Computed values

The (001) surface of Ta6WC7 (C2/m) (13.9 Å film) was studied in SevenNet-0 (machine-learned potential), where its specific surface energy equals 2.1 J m⁻².
A neutral Mo vacancy (site 2 of 2) in TaWMo2N4 (C2) (24-atom cell, from the pure elements) was studied in DFT (r2SCAN), where its formation energy E<sub>f</sub> equals -1.6 eV.